DFT results

Q: What does r2SCAN+rVV10 give for CuNiTe4 (space group P-3m1, no. 164) (no spin)?
A: The calculated density is 7.70 g/cc, the cohesive energy is 3.28 eV/atom and the total DOS at the Fermi energy is 0.644 per eV per atom.

Q: What does r2SCAN+U give for Y16Ni15HfO56 (space group R-3m)?
A: The volume is 10.9 Å³ per atom.

Q: What does DFT (r2SCAN) give for CeNiIn2 (space group Cmcm, no. 63)?
A: The formation energy is -0.47 eV/atom.

Task: estimate the DFT (r2SCAN) result for Cu3S2 (space group R32, no. 155).
Answer: formation energy -0.22 eV/atom

Task: estimate the DFT (r2SCAN) result for Sr12Ge3SiO8 (space group P42/nmc).
Answer: formation energy -2.18 eV/atom

Q: What does DFT (r2SCAN) give for a neutral V_Ta center in Ta5C3N (space group Cm, no. 8)?
A: The E_f(VX) for the least electronegative element X is 2.77 eV and the net magnetic moment of the vacancy supercell relative to the pristine supercell is 0.00 μB.

Q: What does DFT (r2SCAN) give for ScHfRe3Al (space group P-3m1, no. 164)?
A: The shear modulus of elasticity is 88 GPa and the elastic modulus is 231 GPa.

Q: What does DFT (r2SCAN) give for BiZn23GaCr7N32 (space group Cm, no. 8)?
A: The calculated density is 5.85 g/cc and the cohesive energy is 3.60 eV/atom.

Task: estimate the DFT (r2SCAN) result for NaHf2RuO7 (space group Cmcm).
Answer: shear modulus of elasticity 96 GPa and elastic modulus 240 GPa

Task: estimate the DFT (r2SCAN) result for the (0001) surface plane of Mg2Pd4InSn (space group R-3m, no. 166).
Answer: surface energy per unit area 1.20 J m-2

Task: estimate the DFT (r2SCAN) result for TbNi4B (space group P6/mmm, no. 191).
Answer: area fraction of {0001} facets in the Wulff shape 10 %

Q: What does DD-r2SCANH with spin-orbit coupling give for PbO (space group Pnma)?
A: The lowest direct band-to-band transition energy minus band gap in DD-r2SCANH is 0.33 eV.

Task: estimate the DFT (r2SCAN) result for MgHfPtZn (space group F-43m, no. 216).
Answer: bulk modulus B0 138 GPa

Q: What does DFT (r2SCAN) give for LaY3N4 (space group Pmn2_1, no. 31)?
A: The bulk modulus B0 is 121 GPa.

Q: What does hybrid DFT (HSE06) give for CsHf2V3O12 (space group P2_13, no. 198)?
A: The calculated energy band gap is 4.68 eV.

Task: estimate the DFT (r2SCAN) result for KGaO2 (space group I-42d, no. 122).
Answer: conduction-band density of states effective mass 0.40 mₑ, valence-band DOS effective mass 4.62 mₑ, average effective mass of holes with the r²SCAN functional 4.12 mₑ, smallest vertical gap to the next band up among states near the conduction band edge 3.68 eV, effective electron mass mn* in the direction of lowest mass 0.39 mₑ and maximum directional electron effective mass 0.41 mₑ

Task: estimate the DFT (PBEsol) result for TbCrSi (space group P4/nmm).
Answer: formation energy -0.45 eV/atom

Q: What does r2SCAN+U give for PbCu6MnW8O32 (space group C2, no. 5)?
A: The bulk modulus B0 is 134 GPa.

Task: estimate the r2SCAN+rVV10 result for SrIr2P2 (space group P3221).
Answer: shear modulus of elasticity 60 GPa and elastic modulus 159 GPa

Q: What does DFT (r2SCAN) give for Sr4CuFeGe2O12 (space group P4/mmm, no. 123) (remark: the magnetic order is undecided)?
A: The largest site-resolved magnetic moment is 2.49 μB and the Js is 0.00 T.

Q: What does DFT (r2SCAN) give for In18RuMoReO36 (space group P3, no. 143) (remark: the magnetic order is undecided)?
A: The largest site-resolved magnetic moment is 1.64 μB, the Js is 0.05 T and the min(E_non-FM) − EFM is 0.0 meV per magnetic atom.

Task: estimate the DFT (r2SCAN) result for CsRbZn8Sb2Te6O32 (space group P2, no. 3).
Answer: flatness of the Wulff construction 1.06, relative area of the most exposed facet family in the Wulff construction 25 %, average surface energy of the equilibrium crystal shape 0.81 J m-2 and formation energy at a particle size of 5 nm -1.298 eV/atom

Task: estimate the HSEsol result for ThCd16Ge15As32 (space group P-4).
Answer: calculated density 5.73 g/cc and formation energy ΔEcp relative to the most competing phases 44 meV per atom

Task: estimate the r2SCAN+U result for Cr2MoO6 (space group P321, no. 150).
Answer: calculated density 5.34 g/cc and formation energy ΔEcp relative to the most competing phases 48 meV per atom